When TiNb3O8 [P2/m, no. 10] is calculated with PBEsol, the ⟨d⟩ from the Nb site to its 6 NNs is 2.037 Å. When Hf5NbN6 [C2/m] is calculated with r2SCAN, the ⟨d⟩ from the Nb site to its 6 NNs is 2.315 Å.